Simulation summary

* Si(100)-(2×1), with one F on each dimer atom, one impact of a neutral 5 eV Cl atom, incident along the normal, aimed at a point 0.1 Å from the highest Si atom, on a line that passes 0.59 Å from F 1.5 Å above the top and 0.10 Å from Si at the top, slab at 0 K, depths below the host's highest atom, negative above it: r2SCAN molecular dynamics (remark: one trajectory, not a mean) kinetic energy carried by the projectile 90.1 fs into the trajectory 1.47 eV, kinetic energy carried by the projectile 118 fs into the trajectory 0.78 eV, kinetic energy carried by the projectile 197.8 fs into the trajectory 0.23 eV, kinetic energy carried by the projectile 239.4 fs into the trajectory 0.50 eV, kinetic energy carried by the projectile 279.4 fs into the trajectory 0.34 eV, kinetic energy carried by the projectile 360.5 fs into the trajectory 0.24 eV